SevenNet-l3i5 (machine-learned potential) gives a carbon-for-nitrogen substitution in rocksalt aluminum nitride (substituted fraction x = 1/16) a substitution energy of 3.88 eV. optB88-vdW predicts that a tungsten-for-tantalum substitution in TaNb$_2$N$_3$ (Amm2) (substituted fraction x = 1/5) (remark: doubtful: it includes the strain energy of another functional's geometry) has a substitution energy of 1.63 eV. r²SCAN predicts that a scandium-for-thorium substitution in BaThBr$_6$ (Pmma) (substituted fraction x = 1/4) (remark: doubtful: it includes the strain energy of another functional's geometry) has a substitution energy of 3.86 eV. r²SCAN gives Pb substituting for Nb in NbWMo (P3m1) (1 in 9) a substitution energy of 2.73 eV.